DFT results

We ran PBEsol ΔSCF on r2SCAN geometries on the zinc-germanium pair (Zn<sub>Al</sub>–Ge<sub>Al</sub>) in 2H-AlN (charge 0, atom: Ge with 4 N at 1.83 to 1.89 Å, part of the defect) (remark: such values missed their lab check) and found that its Ge 2p XPS chemical shift vs. Ge on the Al site (q = +1) is -0.61 eV.
When Ge on Y's site next to Ge on Y's site in cubic Y2O3 (Ia-3) (charge -2, on the Y site with 6 O at 2.25 to 2.33 Å and the Y site with 6 O at 2.28 Å, atom: Ge with 3 O at 1.91 to 2.03 Å, part of the defect) is calculated with PBEsol ΔSCF on r2SCAN geometries (remark: such values missed their lab check), the Ge 2p XPS chemical shift vs. Ge on the Y site (q = +1) is -2.01 eV.
We ran r2SCAN ΔSCF on the silicon-germanium pair (Si<sub>Zr</sub>–Ge<sub>Zr</sub>) in monoclinic ZrO<sub>2</sub> (charge 0, atom: Ge with 5 O at 1.82 to 1.95 Å, part of the defect) (remark: such values missed their lab check) and found that its Ge 2p XPS chemical shift vs. Ge on the Zr site (q = 0) is 0.02 eV, its initial-state contribution to the Ge 2p core-level shift relative to substitutional Ge on the Zr site in charge state 0 is -0.01 eV and its final-state contribution to the Ge 2p core-level shift relative to Ge on the Zr site in charge state 0 is 0.03 eV.
When a Ge atom (bonded to 3 Si at 2.40 to 2.49 Å; 2.1 Å from the defect's centre; 7.8 Å into the Si0.5Ge0.5 from the other interface) at a Si vacancy (charge -1; spin moment 1 μB; 7.7 Å into the Si0.5Ge0.5 from the interface) in a stack of pseudomorphic Si<sub>0.5</sub>Ge<sub>0.5</sub>/Si(001) is calculated with HSE06 ΔSCF (remark: atoms' shifts narrowly missed their lab check; one small model of the interface; the mean of any spin-split line), the Ge 2p chemical shift relative to the same atom in the absence of the defect is -0.84 eV.
When a Ge atom (bonded to 3 Ge at 2.48 to 2.50 Å; 0.0 Å from the defect's centre; 0.5 Å into the Ge from the interface) at a Ge dangling bond (backed by three Ge) (charge -1; 0.5 Å into the Ge from the interface) in a stack of GeO<sub>2</sub>/Ge(110) interface is calculated with PBEsol ΔSCF on HSE06 geometries (remark: atoms' shifts narrowly missed their lab check; one small model of the interface), the Ge 2p chemical shift relative to the same atom in the absence of the defect is -0.86 eV, the initial-state term of ΔE<sub>B</sub>(Ge 2p) relative to the same atom in the defect-free model is -0.78 eV and the screening part of the defect-induced Ge 2p core-level shift (same atom, with vs. without the defect) is -0.08 eV.
When the antimony-phosphorus pair (Sb<sub>Ge</sub>–P<sub>Ge</sub>) in diamond-cubic Ge (at the measured lattice, charge 0, atom: Ge with 1 P at 2.34 Å and 3 Ge at 2.45 to 2.46 Å, 2.3 Å from the defect) is calculated with HSE06 ΔSCF on r2SCAN geometries (remark: such values missed their lab check; one k-point can split like atoms by about 0.3 eV), the binding-energy shift of the Ge 2p photoemission peak from its position in the defect-free material is 0.12 eV.
When Ge on Si's site in Si2N2O (Cmc21) (charge -2, atom: Ge with 1 O at 1.83 Å and 2 N at 2.03 to 2.04 Å, part of the defect) is calculated with HSE06 ΔSCF on r2SCAN geometries (remark: such values missed their lab check; metastable, as the same atoms form a lower defect), the Ge 2p XPS chemical shift vs. Ge on the Si site (q = 0) is -3.21 eV.